Calculations on the bond scission of adsorbed CHCHCHC that gives CHCHC* and CH* on the Al-terminated (100) surface of RuAl with optB88-vdW//rev-vdW-DF2 (remark: not checked against measurements) yield a Δ_rE for separately adsorbed species of 0.58 eV. Calculations on the V_Cu–F complex in tetragonal copper dialuminide (I4/mcm) (fluorine with 2 Al in its first coordination shell) with r2SCAN yield a shortest fluorine-aluminum distance of 1.77 Å, a shortest distance from F to the ideal lattice position of a remaining Al atom of 1.34 Å and an off-centre distance of F from the nearest Cu vacancy site of 3.2 Å. Calculations on CH₂(ads) → CH(ads) + H(ads) on tetragonal MoSi₂(110) (Mo/Si termination) with harmonic transition-state theory on RPBE//rev-vdW-DF2 yield a log10(k_f/s⁻¹) at 200 °C of 11.7, a log10(k_f/s⁻¹) at 300 °C of 12.0, a log10(k_f/s⁻¹) at 400 °C of 12.2 and a log10 of the reverse reaction rate per site in s⁻¹ at unit coverages and 300 °C of 7.2. Calculations on an isolated pair of neutral C and Ti atoms (lowest electronic state found, positive if the Ti end is positive) with scalar-relativistic r2SCAN yield an electric dipole moment at an internuclear distance of 1.4 Å of 5.39 D. With LDA, we obtain for an anatase-phase TiO₂/ZrO₂ superlattice with (100) interfaces (2 and 1 cation planes in turn, stress-free, space group C2/m, the ideal anatase cell's axes, single domain at 0 K and fixed strain) (remark: the same calculation in r2SCAN+rVV10 missed its lab check) an avg. static dielectric constant κ of 42.2, a cross-plane static dielectric constant κ of 43.8, a static ε_r (E ∥ a) of 43.8, a static κ along the b axis of 58.2 and a static relative permittivity along the c axis of 24.7. With r2SCAN, we obtain for oxygen vacancy in 1:4:1 amorphous In-Ga-Zn oxide (In:Ga:Zn cation ratio) (number of atoms: 174, sample index: 8) (remark: a learned potential made the glass; not checked against measurements; the RPA puts such levels lower in energy) a +2/0 transition level depth below the conduction band edge, from the global-minimum site of each charge state of -0.09 eV. Calculations on the reaction N(surface) + 3 HF(g) → 3 F(surface) + NH3(g) on initially bare AlN(10-10), after replacing 2.2 N per nm² by 3 F each (0.93 nm² cell) with HSE06//r2SCAN+rVV10 (remark: not checked against measurements) yield a mean energy change of the reaction on going from zero to this coverage of -6.20 eV and a ΔE_r averaged over the coverage interval starting at 1.1 nm⁻² and ending at this coverage of -5.75 eV. Calculations on the gas-phase dissociative ionization e⁻ + Ir(Me-amd)2 → Ir(Me-amd) + Me-amd⁺ (rearranged) + 2 e⁻ (Me-amd: N,N'-dimethylacetamidinato) with PBE0-D3(BJ)//ωB97X-D3(BJ) (remark: not checked against measurements) yield a thermodynamic energy threshold E_thr at 0 K of 13.23 eV.